DFT results

Crystal, Space group, Case, Method, Remark, Substitution energy [eV]
Tl2ZnSnSe4, I-42m, "Cd substituting for Zn, 1 in 4", DFT-HSE06, doubtful: it includes the strain energy of another functional's geometry, 0.15